cubic MgAgPdZn (No. 216), with the lattice vectors of MgRhPdZn
functional: r2SCAN-L
calculated band gap: 0.00 eV

trigonal Li2Nb2Se3S (No. 156)
functional: MS2
calculated band gap: 0.75 eV